First-principles data

According to r2SCAN+rVV10, ZrCp(NMe2)3 adsorbed on hydroxylated wurtzite ZnO(0001), with 5.6 bridging OH per nm² (molecularly adsorbed at 0.92 per nm²) (remark: partly dissociated, with a bond stretched by over 18%; the slab has an unscreened polarization field; a bond of the surface opens) has a shortest Zr-O bond length between adsorbate and surface of 2.22 Å, a shortest N-Zn bond length between adsorbate and surface of 2.01 Å, a shortest hydrogen bond donated by surface O-H groups, H···N distance of 1.87 Å, a maximum change in Zr–N bond length upon adsorption of 0.451 Å, a maximum change in Zr–C bond length upon adsorption of 0.071 Å and a maximum change in C–N bond length upon adsorption of 0.020 Å. According to r2SCAN+rVV10, ZrCl4 on the α-cristobalite SiO2(101) facet with 4.9 Si–H bonds per nm² (molecularly adsorbed at 0.61 per nm²) has a shortest Zr-O bond length between adsorbate and surface of 2.73 Å and a maximum change in Zr–Cl bond length upon adsorption of 0.041 Å.